DFT results

Crystal, System, Theory, Ga-As Wiberg bond order (bond to the leaving group), Intrinsic atomic orbital charge on the leaving As [e]
the second intermediate in the aqueous cleavage of the Ga-As bond of Ga(OH)2(H2O)-AsH2 (a cluster model of GaAs) by HBr, "3 further explicit waters, etchant at 1 mol/L, its parts already together, a path on which the metal first binds the new group; at this point: with the bond whole and a new group other than water on the metal", ωB97M-V/SMD//B3LYP-D4, 0.43, 0.29